We ran r2SCAN on monoclinic Pr4N2Se3 (C2/c) and found that its C11 is 123 GPa, its C12 is 43.3 GPa, its C13 is 46.6 GPa, its C22 is 136 GPa, its C23 is 49.5 GPa and its C33 is 92.9 GPa.
We ran r2SCAN on monoclinic RuY2GeSi (C2/m) and found that its mean Y Bader volume is 16.4 Å^3, its mean Ru Bader volume is 22.2 Å^3, its mean Ge Bader volume is 19.4 Å^3 and its mean Si Bader volume is 27.1 Å^3.
We ran r2SCAN+rVV10 on KLaUS4 (Imma) and found that its mean K Bader volume is 22.7 Å^3, its mean La Bader volume is 22.2 Å^3, its mean U Bader volume is 20.4 Å^3 and its mean S Bader volume is 36.8 Å^3.
When hexagonal Zn3Co2Ti3 (P-62m) is calculated with r2SCAN, the volume-normalized absorption cross section of a small nanosphere in water (400–700 nm) is 12 μm²/μm³ and the volume-normalized absorption cross section of a small nanosphere in water (700–1350 nm) is 4.7 μm²/μm³.
We ran r2SCAN on trigonal Ni2YBaP2 (P-3m1) and found that its ħω_p (intraband, unscreened) is 3.74 eV, its minimum unscreened ħω_p over polarizations is 1.55 eV, its lowest-energy plasmon is 12.96 eV, its −ε′/ε″ (633 nm) is 0.11, its solar energy absorption of an opaque layer is 51 % and its T_lum (film thickness 10 nm) is 49 %.
When trigonal MoAl2Ba3O8 (P-3m1) is calculated with r2SCAN+U, the enthalpy of formation is -3.00 eV/atom.
When Heusler InAg2Y is calculated with r2SCAN, the volume-normalized absorption cross section of a small nanosphere in water (400–700 nm) is 19 μm²/μm³ and the volume-normalized absorption cross section of a small nanosphere in water (700–1350 nm) is 6.1 μm²/μm³.
We ran r2SCAN+U on rhombohedral UHgK2I6 (R3) and found that its V/N is 51.4 Å³ per atom.